Simulation summary

Compound, Symmetry, System, Method, Remark, Result
reconstructed F-terminated a-Al₂O₃ surface, -, "one impact of a neutral 50 eV Ar atom, incident along the normal, on a line that passes 0.41 Å from Al 1.6 Å below the top and 1.94 Å from O 0.8 Å below the top, slab at 0 K, at the moment of the greatest force on the projectile", RPBE on r2SCAN geometries, "not checked against measurements; one trajectory, not a mean; a learned potential made the glass", E_pot relative to the resting slab plus the isolated projectile 26.20 eV
"m-HfO₂(1̄11), clean before modification, with 6.9 O nm⁻² converted to 2 Br each", -, 1.31 nm² cell, HSE06//r2SCAN+rVV10, "a rebuilt layer, which a real surface needn't reach", "valence band edge of the top half of the slab, referenced to the vacuum level -7.96 eV; CBM of the slab's upper half vs. vacuum -4.37 eV"
titanium disilicide (TiSi₂), "Fddd, orthorhombic", "random distribution of Zr on the Ti sublattice, 11.9 per 100 lattice sites, or 36% of the Ti sites", r2SCAN on PBEsol geometries, -, approximate percentage of the projected density of states at E_F on Ti atoms 59 %; approximate percentage of the projected density of states at E_F on Si atoms 21 %; approximate percentage of the projected density of states at E_F on Zr atoms 20 %
interstitially incorporated O₂ molecule in amorphous gallium-zinc oxide (Ga:Zn molar ratio of 1:2), -, "at a site beside a void where it rests at charge 0 as a triplet O2 molecule, with O bonded to Zn at 2.46 Å, and O bonded to Zn at 2.36 Å, Fermi level at the conduction band minimum, against O2 gas", HSE06 (relaxed in HSE06), "a learned potential made the glass; not checked against measurements, and a related check on crystals missed; without dispersion; one site in one model", charged-state formation energy (q = 0) 0.76 eV; charged-state formation energy (q = -1) -0.43 eV; charged-state formation energy (q = -2) -1.10 eV
the reaction Ru(C6H6)* → Ru* + C6H6* on Al-terminated RuAl(100) precovered with 9.3 Al per nm², -, 1.07 nm² cell, rev-vdW-DF2, "this method missed its lab check on clean surfaces' barriers; only an estimate, as no saddle converged", E_a from the adsorbed reactant 1.17 eV; reverse activation barrier from the separately adsorbed products 0.34 eV
"Ta/TaSi₂(101̄2) (adatom, Si-terminated surface, preadsorbed Cl at 5.2 nm⁻²)", -, 1.53 nm² cell, r2SCAN+rVV10//rev-vdW-DF2, the same calculation in rev-vdW-DF2 missed its lab check on clean surfaces; the surface itself rearranges, ΔE_form vs. Ta(s) 1.65 eV; ΔΔE_ads vs. clean surface (positive = weaker binding) 0.78 eV
AlH(acac)/Pt(111) adsorption system, -, acac: acetylacetonate, optB88-vdW//rev-vdW-DF2, "the same calculation in rev-vdW-DF2 missed its lab check; a pose with a barely broken bond is lower; some starts fell apart, so it may be short-lived", "E_f (vs. Al(s), CH₄(g), H₂O(g), H₂(g)) 1.24 eV"
amorphous In-Ga-Zn oxide (In:Ga:Zn = 3:2:1), -, "O atom (bonded to 3 In; 3.97 Å from the defect) at interstitial H (charge -1; as H on metal; nearest metals In at 1.9 Å, In at 2.2 Å, In at 2.7 Å, In at 2.8 Å and Ga at 2.9 Å)", r²SCAN, "not checked against measurements; a learned potential made the glass; usually not the lowest form at this charge; without the cell's charged background, about 0.2 eV higher per unit of positive charge; with the core hole its sign may differ", "O 1s binding energy shift without final-state effects, relative to the O average in the defect-free film -0.31 eV; initial-state O 1s core-level binding energy shift relative to the same atom in the defect-free structure 0.13 eV"
Ta2N, P-31m, interstitial Cd, r²SCAN, -, net Bader charge of cadmium -0.94 e; magnetic moment on the Cd atom 0 μB; defect relaxation volume 24.5 Å^3; closest Cd-Ta contact 2.45 angstrom; closest Cd-N contact 3.17 angstrom
bare (111)-oriented nickel surface, -, "ordered monolayer of the alkyne C14H26 (R-C≡CH → RCC* + ½ H2, R = dodecyl), 3.85 molecules per nm², 1 per cell", BEEF-vdW on rev-vdW-DF2 geometries, not checked against measurements; uncertain by about 0.2 μB, spin moment change Δm_s of the FM slab on coating -1.2 μB per molecule
β-gallia, "C2/m, monoclinic", "vanadium atom occupying a Ga lattice site, charge 0, spin 1, on the Ga site with 6 O at a mean 2.00 Å, about Cs symmetry, nucleus: Ga with 4 O at 1.83 to 1.86 Å, 3.34 Å from the atom with the most spin, mean of 2 alike", r2SCAN on HSE06 geometries, the isotropic part lacks core polarization; in a test radical the isotropic part was over 25% off the all-electron value, gallium-69 contact hyperfine constant 29.5 MHz; ⁶⁹Ga anisotropic hyperfine parameter b (A∥ = a + 2b) 1.20 MHz
bare rutile SnO2(110), -, "band of the Sn-Cl stretch of Cl bonded to Sn (one mode per cell) at the reacting site after the step MoO2Cl2 → MoO2Cl* + Cl*, 1.3 nm² cell", rev-vdW-DF2, the product may have lower forms, average bond length for the stretching mode 2.369 angstrom
Mo, Im-3m, "Re on Mo's site at the ⟨100⟩ edge dislocation, Burgers vector ⟨100⟩, line along ⟨011⟩, glide plane (011), one defect per 8.9 Å of line", r2SCAN on PBEsol geometries, this method missed its lab check in other metals, "defect–dislocation interaction energy, with attraction counted as positive 0.50 eV"
surface dissociation of Al(C₂H₅)₂(dmap)* into Al(C₂H₅)₂* and dmap* on Al-terminated NiAl(100), -, dmap: 1-dimethylamino-2-propoxide, optB88-vdW//rev-vdW-DF2, this method puts whole depositions too far uphill, reaction energy with each species adsorbed separately -0.17 eV
glassy AlOF, -, "ligand transfer F* + In(CH3)3 → CH3* + InF(CH3)2, which hands CH3 to a top Al atom (originally bonded to 4 F and 2 O), 1.39 nm² cell", HSE06-D3(BJ)//r2SCAN+rVV10, not checked against measurements; one site of one small amorphous model; the starting site has a lower form, ΔE of the deepest bound state found vs. the separated reactants -2.01 eV; reaction energy from the most stable bound state found to the separated products 2.92 eV
BiSbTe3, P2/m, "interstitial Ru, an ordered alloy", HSE, a lower state may be missing; this method missed its lab check, highest stable defect charge state 2 e
cubic Y2O3, Ia-3, "Zr on Y's site next to interstitial O, charge 0, spin 1/2, on the Y site with 6 O at a mean 2.28 Å, about C1 symmetry", DD-PBE0 on HSE06 geometries, this charge is never the stable one, total spin population on the O atoms 1.01 electrons; total spin population on the Y atoms 0.00 electrons; total spin population on the Zr atoms -0.02 electrons
isolated slab with 8 metal-atom layers built from bulk P42/nmc Hf₀.₅Zr₀.₅O₂ in the (112) orientation, -, "indexed on a 3.6 × 3.6 × 5.2 Å cell, Hf and Zr in alternate planes, with 1 × (O replaced by 2 F) on each face per 37 Å² cell", r2SCAN on r2SCAN+rVV10 geometries, not checked against measurements; it may have no barrier to the lower form; only metastable, "surface energy (mean of both faces, relative to the crystal and free HF and H2O at 0 K) 0.3 J/m2; E − E_ref (ref.: bulk monoclinic P21/c with isolated HF and H₂O at 0 K) 197.7 meV per cation; absolute vacuum-level difference between the two surfaces 0.22 eV"
gaseous Rh(Me-amd), -, "name: (N,N'-dimethylacetamidinato)rhodium", G0W0@ωB97X-D3(BJ)//ωB97X-D3(BJ), not checked against measurements; a ground state's spin is unsure, "BE of occupied level 1 (levels counted from the highest, degeneracies grouped) 6.5 eV; BE of occupied level 2 (levels counted from the highest, degeneracies grouped) 6.6 eV; BE of occupied level 3 (levels counted from the highest, degeneracies grouped) 6.9 eV; BE of occupied level 4 (levels counted from the highest, degeneracies grouped) 7.8 eV; BE of occupied level 5 (levels counted from the highest, degeneracies grouped) 8.1 eV; BE of occupied level 6 (levels counted from the highest, degeneracies grouped) 8.5 eV"
cleavage of Si₂Cl₆* into SiCl₂SiCl₃* and Cl* on NiSi(111) with Ni/Si termination and 1.9 preadsorbed EtCp per nm², -, 1.54 nm² cell, harmonic transition-state theory on RPBE//rev-vdW-DF2, "the barrier may be too low, as DFT didn't follow the whole path; may be too fast, as any rise to the separated fragments isn't counted", "log10(s_r) at 300 °C, with s_r the reactive sticking coefficient without blocking by the layer -14.1"
amorphous indium zinc oxide with an atomic In:Zn ratio of 1:5, -, "O atom (bonded to 4 Zn; 2.89 Å from the defect) at an O vacancy (charge +2; the missing O was bonded to 4 Zn; nearest metals Zn at 1.9 Å, Zn at 1.9 Å, Zn at 2.1 Å, Zn at 2.3 Å and Zn at 3.4 Å)", LAK on r2SCAN geometries, such values missed their lab check; a learned potential made the glass; includes a lasting rearrangement of the glass, ¹⁷O quadrupolar coupling constant C_Q -2.18 MHz
B1 magnesium monoxide, -, "defect pair of a N atom occupying an O lattice site and a H interstitial (N_O–Hᵢ), charge -1, spin 1/2, about Cs symmetry, nucleus: O with 1 H at 1.92 Å and 6 Mg at 2.04 to 2.25 Å, 1.92 Å from the atom with the most spin", DD-PBE0 on HSE06 geometries, this charge is never the stable one, ¹⁷O hyperfine coupling (A_xx + A_yy + A_zz)/3 -91.2 MHz; ¹⁷O dipolar hyperfine coupling T (A∥ = a_iso + 2T) -19.1 MHz; ¹⁷O quadrupolar coupling constant C_Q -0.34 MHz; integrated spin magnetization in the atom's Voronoi volume 0.112 electrons
"rearranged form of amorphous Si3N4 with NH2 and NH, then modified (added HCl: 0.9 per nm²)", -, "recoil ejection of SiCl from the surface, kick along the outward normal to the group SiCl as a whole, which has 3 Si-N bonds to the surface and whose Si lies 2.31 Å below the highest atom, 1.16 nm² cell at 0 K", PBEsol on r2SCAN geometries, not checked against measurements; a learned potential made the glass, unrelaxed removal energy of neutral SiCl (all atoms fixed) 12.57 eV
O-site N near the a-HfO₂/a-SiO₂ interface, -, "1.3 Å into the amorphous HfO2 from interface 1, at a site bonded to 3 Hf", HSE, one site in one model; a metastable level; includes a wider rearrangement of the stack; an unsure charge correction; this method missed its lab check; includes rebonding, "Franck–Condon (vertical) transition level from charge +3 to +2, above E_v of a-HfO₂ 3.25 eV; E_rel (q: +3 → +2, after the vertical transition) 1.98 eV; Franck–Condon (vertical) transition level from charge +2 to +3, above E_v of a-HfO₂ -0.17 eV; E_rel (q: +2 → +3, after the vertical transition) 1.43 eV; mass-weighted atomic displacement on charge capture or emission, ΔQ (+3/+2) 7.2 amu^½ Å"
bare (110)-oriented surface of rutile-structured TiO₂, -, "Cl atom (in Cl3Si; bonded to Si, and to Ti of the surface; Cl-Si 2.18 Å, Cl-surface Ti 2.66 Å) of the adsorbed product of the step Si2Cl6 → SiCl3* + SiCl3* (SiCl3 = trichlorosilyl), coverage 0.87 per nm²", r2SCAN on r2SCAN+rVV10 geometries, the product may have lower forms, "Bader charge on Cl in the ground state -0.71 e; Bader charge on core-ionised Cl, counting the hole's positive charge -0.02 e; gain in QTAIM electron population of the adsorbate due to the core hole (exaggerates the charge transfer) 0.25"
the aqueous equilibrium [VO2(H3PO4)(H2O)3]⁺ + H3PO4 ⇌ [VO(H2PO4)(H3PO4)(OH)(H2O)2]⁺ + H2O, -, "ligand, in any protonation state: phosphate", ωB97M-V/SMD//B3LYP-D4 with no outer waters, "not checked against measurements, and ωB97M-V/SMD's mean absolute error on binding constants is 9.3 log units", log K value for the reaction at 25 °C 3.9; standard molar Gibbs energy of reaction at 25 °C -22.0 kJ mol⁻¹
Er-substituted polar orthorhombic ZrO₂ with Er on 6.25% of cation sites and 1.56% of the O sites vacant to compensate it, -, "(001) film at +2% biaxial strain, one quasi-random Zr30Er2O63 cell, uniform polarization reversal with the polar and spacer layers swapping roles", GGA-PBEsol, not checked against measurements; probably an upper bound, ferroelectric switching barrier 12.3 meV per formula unit
polar orthorhombic (Pca21) HfO2 with Y on 6.25% of the cation sites and V on 6.25% of the cation sites, -, "stress-free, one quasi-random Hf28Y2V2O64 cell", HSE, not checked against measurements, average high-frequency dielectric constant ε_∞ 4.49
SiH₂Cl₂* on iPr-DAD-precovered Si-terminated CoSi₂(111) (0.7 iPr-DAD per nm²), -, "1.49 nm² cell, iPr-dad: 1,4-diisopropyl-1,4-diazabutadiene", RPBE//rev-vdW-DF2, the same calculation in rev-vdW-DF2 missed its lab check on clean surfaces, binding energy to the surface (negative if bound) 0.19 eV
amorphous Ga-Zn oxide (Ga:Zn = 1:5), -, "O atom (bonded to 3 Zn; 3.52 Å from the defect) at an O vacancy holding two H (charge +2; as one H on metal and a hydroxyl; the missing O was bonded to 4 Zn; nearest metals Zn at 1.9 Å, Zn at 1.9 Å, Zn at 2.3 Å, Zn at 2.9 Å and Zn at 3.1 Å)", r²SCAN, such values missed their lab check; a learned potential made the glass, ¹⁷O quadrupolar coupling constant C_Q 4.22 MHz; electric field gradient asymmetry parameter 0.60
AlN(101̄0) with one OH on each surface Al atom and one H on each surface N atom, -, "intact adsorbed ZrCl4, coverage 1.08 per nm²", r2SCAN on r2SCAN+rVV10 geometries, "the surface is metastable, as it has a lower form", E_vac(with adsorbate) − E_vac(without adsorbate) 1.50 eV
the reaction Al(CH3CH(CH2)CH3)3* → Al(CH3CH(CH2)CH3)2* + CH3CH(CH2)CH3* on Al/Sc-terminated Al3Sc(111) precovered with 2.0 (MeCp) per nm², -, 2.03 nm² cell, harmonic transition-state theory on RPBE//rev-vdW-DF2, "the surface itself rearranges; any barrier to entering the layer is left out; may be too fast, as any rise to the separated fragments isn't counted", "log10(s_r) at 300 °C, with s_r the reactive sticking coefficient without blocking by the layer -26.4"